HSE06 on r2SCAN geometries gives an In atom (neighbours O at 2.01, 2.02, 2.11 and 2.16 Å; nearest metal Ga at 3.34 Å; 4.11 Å from the defect) at an O vacancy (charge +1; the missing O was bonded to 1 In and 2 Ga; nearest metals Ga at 1.7 Å, In at 2.1 Å, Ga at 2.3 Å, Ga at 3.2 Å and Ga at 3.7 Å) in amorphous indium gallium zinc oxide with an atomic ratio of In:Ga:Zn = 2:3:1 (remark: not checked against measurements; a learned potential made the glass; this method's Ga and In couplings were 30 to 70% too small in two measured radicals; the isotropic part lacks core polarization; this form is never the stable one in HSE06) an isotropic ¹¹⁵In hyperfine coupling of 64.5 MHz, a principal ¹¹⁵In hyperfine value (smallest in size) of 62.9 MHz, a principal ¹¹⁵In hyperfine value (middle in size) of 63.2 MHz and a principal ¹¹⁵In hyperfine value (largest in size) of 67.4 MHz.
LDA on r2SCAN+rVV10 geometries gives a freestanding (111)-oriented ZrO2 thin film 5 cation layers thick, cut from the ferroelectric orthorhombic Pca2_1 phase (polarization along c, 1 NH2⁻ adsorbed on the positive surface and 1 H⁺ on the negative surface per 46 Å² cell) (remark: not checked against measurements) a surface energy (mean of both faces, relative to the crystal and free NH3 at 0 K) of 1.2 J/m², an energy relative to the bulk monoclinic (P21/c) phase and free NH3 at 0 K of 374.1 meV per cation, an energy of the crystal that it was cut from relative to the bulk monoclinic (P21/c) phase of 40.1 meV per cation and an energy change from the bare film (per pair of charges put on the faces, taking up NH3, negative if favorable) of -2.081 eV.
r²SCAN predicts that La4RuCd (F-43m) has a lattice constant a of 14.211 Å.
rev-vdW-DF2//r2SCAN+rVV10 gives HfCl4 adsorbed on a full inhibitor layer of pivalic acid (bound by tBuCOOH → C5H9O2* + ½ H2; 3.4 per nm²), less one molecule per cell, on bare Cu(111) (1.48 nm² cell) (remark: not checked against measurements; the inhibitors move aside, over an unknown barrier) a molecular adsorption energy (negative if bound) of -1.80 eV.
PBE0-D3(BJ)/SMD//B3LYP-D4 gives the aqueous cleavage of the Ge-H bond of Ge(GeH3)3-H (a cluster model of germanium) by water (3 further explicit waters, in pure water, direct path with no adduct) (remark: this method missed its lab check) a Gibbs energy of the reactant complex relative to the separated reactants (25 °C) of 17.6 kJ/mol, a Gibbs energy of the transition state relative to the separated reactants (Ge-O forms, Ge-H breaks and 4 H transfers, 25 °C) of 188.5 kJ/mol and a Gibbs energy of the product complex relative to the separated reactants (25 °C) of 24.3 kJ/mol.
rev-vdW-DF2 gives Hf(N(CH3)2)3 adsorbed on Hf/N-terminated HfN(100) (remark: the program warned about an electronic state) a shortest bond from adsorbate Hf to surface N of 2.21 Å, a shortest bond from adsorbate Hf to surface Hf of 3.05 Å, a shortest bond from adsorbate N to surface Hf of 2.29 Å, a longest Hf-N bond length within the adsorbate of 2.28 Å, a longest C-N bond length within the adsorbate of 1.47 Å and a Hf-C bond length within the adsorbate of 2.81 Å.
B2GP-PLYP-D3(BJ)//ωB97X-D3(BJ) predicts that the gas-phase dissociative electron attachment e⁻ + EtCHO → CH3CHCHO + H⁻ (parent molecule: propanal) (remark: not checked against measurements) has a thermochemical threshold energy at 0 K of 3.25 eV.
LC-ωPBE-D3(BJ)/SMD//B3LYP-D4 predicts that the acidic hydrolysis of the SiC or SiCO cluster model Si(CH2SiH3)2F-CH2SiH3 at its Si–C bond by H3O⁺ in the aqueous phase (3 extra explicit H2O, [etchant] = 1 M, direct route, no adduct) (remark: this method missed its lab check; no saddle was found, so a constrained structure stands in for it; probably too high, as the hydronium must stay beside the bond) has a Gibbs energy of the second transition state relative to the separated reactants (Si-O forms, Si-C breaks and H transfer, 25 °C) of 170.6 kJ/mol.
r2SCAN+rVV10 gives single-layer GaSe stacked on polar single-layer Ga2Se3 with the α-In2Se3 structure (1×1 on 1×1 cells, the polar layer strained to fit) (remark: not checked against measurements) a biaxial strain of the α-In2Se3-type Ga2Se3 layer of -0.67 %, a magnitude of the electrostatic potential step across a lone α-In2Se3-type Ga2Se3 layer on this lattice of 1.303 V and a biaxial strain of the GaSe layer of 0.00 %.
harmonic transition-state theory on rev-vdW-DF2 gives the dissociation of adsorbed CH2C(CH)N into adsorbed CHC(CH)N and H on Mo(111) (remark: this method missed its lab check on barriers) a log10 of the forward rate constant in s⁻¹ (200 °C) of 5.5, a log10 of the forward rate constant in s⁻¹ (300 °C) of 6.8, a log10 of the forward rate constant in s⁻¹ (400 °C) of 7.7 and a log10 of the backward rate constant in s⁻¹ (300 °C, per site at unit coverages) of 3.8.
HSE06 on r2SCAN geometries gives a Ga atom (with a share of the trapped electrons; neighbours O at 1.88, 1.99, 2.09 and 2.11 Å; nearest metal Zn at 2.41 Å; 4.67 Å from the defect) at interstitial H (charge -1; as a hydroxyl; nearest metals Zn at 2.5 Å, Zn at 2.6 Å, In at 2.6 Å, In at 2.8 Å and Ga at 2.9 Å) in amorphous-phase InGaZnO4 (remark: such values missed their lab check; a learned potential made the glass; metals trap two of the electrons, and in HSE06 such forms are almost never as stable as charge +1; includes a lasting rearrangement of the glass) a quadrupole coupling C_Q of ⁷¹Ga of -25.2 MHz and a field-gradient asymmetry η of 0.20.
r2SCAN with HSE06 band edges + a polaron self-interaction correction predicts that interstitial Na in ScAl7N8 (Cm) (an ordered alloy, in the growth that favours it most, with chemical potentials relative to the elements of 0 eV for Na) (remark: a lower state may be missing; not checked against measurements) has a formation energy with Fermi level at valence band top (charge 0) of 5.36 eV.
rev-vdW-DF2 predicts that atomic O adlayer on Si-terminated TaSi2(10-12) (surface cell area 1.53 nm²) (remark: the surface itself rearranges; lies above a mixture of thinner and denser layers in rev-vdW-DF2) has a work function (5.9 per nm²) of 4.90 eV, a mean Bader charge per adsorbate (5.9 per nm²) of -1.54 e, a work function (7.9 per nm²) of 4.88 eV, a mean Bader charge per adsorbate (7.9 per nm²) of -1.53 e, a work function (9.8 per nm²) of 5.06 eV and a mean Bader charge per adsorbate (9.8 per nm²) of -1.53 e.
r2SCAN+rVV10 gives the reaction SiHCl(g) + H* → SiH2Cl* (insertion in a surface bond) at a surface Ge atom next to Ge on H-covered Si(001)-2×1 (2.36 nm² cell) (remark: not checked against measurements) an adsorption energy before reaction (negative if bound) of -0.95 eV and a reaction energy (from the separated reactants to the product) of -2.68 eV.
r2SCAN on HSE06 geometries predicts that a defect pair of Cu in an interstitial position and Al substituting for Si in low quartz (SiO2) (charge -1, spin 1/2, about C2 symmetry, nucleus: Cu with 2 O at 2.07 Å and 1 Si at 2.30 Å, part of the defect and with the most spin) (remark: not checked against measurements; this charge is never the stable one) has a quadrupole coupling eQVzz/h of ⁶³Cu of -29.5 MHz.
r2SCAN+rVV10 predicts that the reaction [C2H5O]* + HfCl4 → Cl* + [C2H5O]HfCl3 at a full inhibitor layer of ethanol (bound by EtOH + OH* → C2H5O* + H2O; 4.7 per nm²) on amorphous Ta2O5 surface bearing 4.7 OH groups per nm² (1.27 nm² supercell) (remark: not checked against measurements; from a constrained structure, not a true saddle; one patch of a glass that a learned potential made; the products lie above the transition state; the slab has a lower form; the top may be a constrained point on the way into the layer) has a transition-state energy (relative to the separated reactants) of -0.34 eV.
HSE06 on r2SCAN+rVV10 geometries predicts that layered hexagonal (held flat) AlN with Ca on 16.7% of the cation sites and Ti on 16.7% of the cation sites (stress-free, one quasi-random Al32Ca8Ti8N48 cell) (remark: not checked against measurements) has a highest filled level relative to the wurtzite phase's (aligned at the anions) of 0.45 eV and a lowest empty level relative to the wurtzite phase's (aligned at the anions) of -0.52 eV.
r²SCAN predicts that interstitial F in wurtzite GaN (P63mc) (net spin 1 μB at charge 0 and 0 μB at charge -1) (remark: one charge is never the lowest (negative U); from an extrapolated curve; such barriers missed their lab check, and real ones can be far lower) has a Marcus capture barrier (electron capture at charge 0) of 0.09 eV, a classical capture barrier from the configuration-coordinate curves (hole capture at charge -1) of 0.31 eV and a Marcus capture barrier (hole capture at charge -1) of 0.29 eV.
r2SCAN-D4//PBE0-D3(BJ) gives the gas-phase reaction MoCl6 + H2O → MoCl5(OH) + HCl (remark: not checked against measurements) a reaction enthalpy at 298 K of -2.3 kJ/mol.
ωB97M-V//ωB97X-D3(BJ) gives the gas-phase dissociative ionization e⁻ + SiPhCl3 → SiPhCl2 + Cl⁺ + 2 e⁻ (remark: not checked against measurements) a thermochemical threshold energy at 0 K of 17.81 eV.
HSE predicts that HfO2 (polar orthorhombic Pca2₁) doped with Cr on 6.25% of the cation sublattice and charge-balanced by vacancies on 1.56% of O sites (stress-free, Hf30Cr2O63 SQS supercell, one configuration) (remark: not checked against measurements) has a Hill bulk modulus of 202 GPa and a Hill shear modulus of 107 GPa.
rev-vdW-DF2//r2SCAN+rVV10 gives the reaction [C6H6N]* + MoOCl4 → Cl* + [C6H6N]MoOCl3 at a full inhibitor layer of aniline (bound by aniline → C6H6N* + ½ H2; 4.5 per nm²) on bare TiN(100) slab (1.78 nm² supercell) (remark: not checked against measurements; an unconfirmed saddle; other bonds change too) a transition-state energy (relative to the separated reactants) of 0.04 eV.
transition-state theory on r2SCAN+rVV10 predicts that the reaction [C4H9N]H* + HfCp(NMe2)3 → [C4H9N]Hf(C5H5)(NMe2)2* + HNMe2 (HfCp(NMe2)3 = (cyclopentadienyl)tris(dimethylamido)hafnium) at a full inhibitor layer of butylamine (bound by BuNH2 + OH* → C4H10N* + H2O; 4.2 per nm²) on amorphous HfO2 surface bearing 6.7 OH groups per nm² (supercell area 1.19 nm², p_gas = 10 Pa) (remark: not checked against measurements; a higher saddle may lie on the way; one patch of a glass that a learned potential made; with estimated vibrations) has a log10 of the net rate per site in s⁻¹, ignoring competing reactions (150 °C) of -33.3, a log10 of the net rate per site in s⁻¹, ignoring competing reactions (250 °C) of -28.3 and a log10 of the net rate per site in s⁻¹, ignoring competing reactions (350 °C) of -24.9.
HSE06-D3(BJ)//r2SCAN+rVV10 predicts that a full inhibitor layer of trimethoxy(propyl)silane (bound by Si(nPr)(OMe)3 + H* → SiC5H13O2* + CH4O) on Cu native-oxide surrogate, Cu2O(100) with 5.6 bridging OH per square nanometer (surface cell area 1.43 nm², 2.1 molecules nm⁻²) (remark: r2SCAN+rVV10 missed its lab check on layers' densities and losses; this layer may not form) has a mean reaction energy per molecule of -1.02 eV and a reaction energy of putting back the most weakly held molecule of -0.78 eV.